Simulation summary

Task: estimate the r²SCAN+rVV10 result for the band of the umbrella of CH3 bonded to Si (3 modes per cell) at the reacting site after the step O-H* + SiMe3(NMe2) → O-SiMe3* + HNMe2 on α-quartz SiO2(0001) with 9.7 geminal silanols per nm² (1.4 nm² cell) (remark: not checked against measurements; the product may have lower forms).
Answer: IR intensity per cell with the field normal to the surface 17 km/mol